DFT results

Formula; System; Theory; Remark; Energy of solution of germanium from rutile GeO2, forming monoclinic HfO2 [eV per Ge]; Doping-induced change in the vacuum level difference (dopant-side surface minus opposite surface) [eV]
slab model of the antipolar orthorhombic Pbca Hf0.5Zr0.5O2 (001) surface (free-standing, 6 cation layers); indexed on a 10.0 × 5.2 × 5.1 Å cell, Hf and Zr in alternate planes, bare, doped with 1 Ge for Hf per 53 Å² cell, dopants in the second cation layer; r2SCAN+rVV10; not checked against measurements; 0.417; 0.98